Ba2HfSe6Zr (Fm-3m) by r2SCAN+rVV10 → Ba 5p orbital occupancy per atom 6.0, occupied Ba 5p band center relative to the valence band maximum -13.55 eV, Hf 5d orbital occupancy per atom 2.8, Zr 4d orbital occupancy per atom 2.8, Se 4p orbital occupancy per atom 4.9, occupied Se 4p band center relative to the valence band maximum -2.51 eV
C18H14O (P21) by r2SCAN+rVV10 → C 2p orbital occupancy per atom 2.8, occupied C 2p band center relative to the valence band maximum -4.88 eV, H 1s orbital occupancy per atom 0.7, occupied H 1s band center relative to the valence band maximum -6.23 eV, O 2p orbital occupancy per atom 4.7, occupied O 2p band center relative to the valence band maximum -4.64 eV
In3SnO6 (R-3) by r²SCAN (remark: metallic, and in good metals electrons carry most of the heat) → κel at 300 K from the Wiedemann–Franz relation 44 W/(m K), bulk modulus divided by modulus of rigidity 2.94, longitudinal speed of sound 5.66 km s⁻¹, transverse sound velocity 2.74 km s⁻¹, mean acoustic wave velocity 3.08 km s⁻¹, TD 385 K, κ_min 1.1 W/(m K)
FeCo3 (P4/mmm) by r²SCAN → iron 3d density of states at the Fermi energy per eV per iron atom 0.45, cobalt 3d density of states at the Fermi energy per eV per cobalt atom 0.55
C10H8ClN (Pca21) by r2SCAN+rVV10 → energy above the ground-state hull 237 meV atom⁻¹, cohesive energy of the solid 5.13 eV/atom, theoretical density 1.47 g cm⁻³
Al2BaRh (Cmcm) by r²SCAN → hyperbolic bandwidth 0.00 eV, average interband ε₂ between 800 and 2500 nm 34
CoCuY2 (Amm2) by r²SCAN → reflectance (λ = 450 nm) 53 %, reflectance (λ = 550 nm) 57 %, reflectance (λ = 633 nm) 55 %, reflectance (λ = 650 nm) 56 %
Fe2GaRh4Zn (P4/mmm) by r²SCAN → electronic density of states at the Fermi level N(EF) 0.10 per eV per atom
Rh6Sb4Sr (P-6m2) by r²SCAN → mean net atomic charge of Sr from Bader analysis 1.37 e, mean net atomic charge of Rh from Bader analysis -0.45 e, mean net atomic charge of Sb from Bader analysis 0.33 e
CaZn4Ge3 (P4/mmm) by r²SCAN → mean net atomic charge of Ca from Bader analysis 1.43 e, mean net atomic charge of Zn from Bader analysis 0.24 e, mean net atomic charge of Ge from Bader analysis -0.80 e
CeI2S2 (C2/m) by r2SCAN+rVV10 → electric field gradient Vzz at Ce 2.07 ×10²¹ V/m², cerium electric field gradient (EFG) asymmetry parameter 0.80, electric field gradient Vzz at I -12.9 ×10²¹ V/m², iodine electric field gradient (EFG) asymmetry parameter 0.66, I NQCC (absolute value) 214 MHz, highest-frequency I NQR line 59.9 MHz
ScMgRhIn3 (Pmma) by r²SCAN → plasma energy 3.35 eV, root-mean-square Fermi velocity 5.69 ×10⁵ m/s, figure of merit ρ0λ 26.0 ×10⁻¹⁶ Ω m², minimum unscreened plasma frequency 2.87 eV, maximum plasma energy ħω_p 4.03 eV, resistivity–mean free path product along the best axis 18.3 ×10⁻¹⁶ Ω m²